DFT results

1. ReWMoS5Te (Cm): LAK (remark: doubtful: it includes the strain energy of another functional's geometry) energy relative to the composition-weighted average of Mo2ReS5Te and W2ReS5Te in their Cm forms -8.018 meV atom⁻¹